Calculations on Nb24PdLa7O72 (P1) with r2SCAN meta-GGA yield a heat of formation of -3.0 eV per atom. Calculations on MoCoSeO6 (P21) with r2SCAN+U+rVV10 yield a heat of formation of -1.4 eV per atom.